compound; symmetry; method; density of states within about 0.2 eV of the Fermi level [states/eV per atom]; spin polarisation near the Fermi level [%]; largest spin moment on one atom [μB]
MnRhBi3; Cmmm; DFT-LDA; 0.560; -1.43; 4.194